Calculated properties

* Li3LaI6 (C2): r2SCAN+rVV10 shifted to the HSE06 gap refractive index at 589 nm (perpendicular to the ab plane) 2.09, refractive index at 589 nm (along a) 2.11, refractive index at 589 nm (along b) 2.12
* TiAs₂ (titanium diarsenide) (#12): r2SCAN meta-GGA states at the Fermi level 0.33 per eV per atom
* AuSe₂Y (#40): r2SCAN meta-GGA field gradient Vzz (Y) 6.87 ×10²¹ V/m², field gradient's asymmetry (Y) 0.37
* CrF₆Ti (#139): r2SCAN+U electron mass (in the ab plane) 37 m_e
* AgZn₅Zr₄ (#123): r2SCAN meta-GGA electrons per atom (filled shells, Zr 4d) 3.5, band centre from the Fermi level (filled shells, Zr 4d) -1.82 eV, electrons per atom (filled shells, Ag 4d) 9.8, band centre from the Fermi level (filled shells, Ag 4d) -5.41 eV, electrons per atom (filled shells, Zn 3d) 9.9, band centre from the Fermi level (filled shells, Zn 3d) -7.50 eV
* Ag₂O (argentous oxide) (#63): r2SCAN + SOC valence spin splitting 0.00 meV, valence spin splitting coefficient α 0.00 eV Å, conduction spin splitting 0.00 meV, conduction spin splitting coefficient α 0.00 eV Å
* CRu₂Sc₂Si₂ (#12): r2SCAN meta-GGA reflectance (450 nm) 45 %, reflectance (550 nm) 49 %, reflectance (633 nm) 48 %, reflectance (650 nm) 48 %
* AgMg₃Ni₂ (#123): r2SCAN meta-GGA calculated band gap 0.00 eV
* Pu₂S₆Tl₂U (#12): r2SCAN+rVV10 volume 28.8 Å³/atom
* Nb₉Ni₂S₆ (#189): r2SCAN meta-GGA states at the Fermi level per eV per atom of its element (Ni 3d) 0.65, states at the Fermi level per eV per atom of its element (Nb 4d) 0.51, states at the Fermi level per eV per atom of its element (S 3p) 0.061
* C₈H₅Mn₂NO₈ (#2): r2SCAN+rVV10 mean Bader basin volume (N) 11.8 Å³, mean Bader basin volume (H) 3.7 Å³, mean Bader basin volume (Mn) 10.3 Å³, mean Bader basin volume (C) 7.2 Å³, mean Bader basin volume (O) 16.1 Å³
* ScPt2Zn (Pmmn): r2SCAN meta-GGA width of hyperbolic range 0.00 eV, mean interband ε2 from 800 to 2500 nm 28
* F₂NiSn₂Te₂ (#115): r2SCAN meta-GGA formation energy -0.97 eV/atom
* CeGe₃Pd₅ (#62): r2SCAN meta-GGA electrons per atom (filled shells, Ce 5d) 2.1, band centre from the Fermi level (filled shells, Ce 5d) -2.79 eV, electrons per atom (filled shells, Ce 4f) 1.2, band centre from the Fermi level (filled shells, Ce 4f) -0.36 eV, electrons per atom (filled shells, Pd 4d) 9.3, band centre from the Fermi level (filled shells, Pd 4d) -3.52 eV
* C14H15ClN2 (P21): r2SCAN+rVV10 electron effective mass 11.00 m_e
* Co₃FO₅ (#10): r2SCAN+U mean Bader basin volume (Co) 6.8 Å³, mean Bader basin volume (O) 9.8 Å³, mean Bader basin volume (F) 9.6 Å³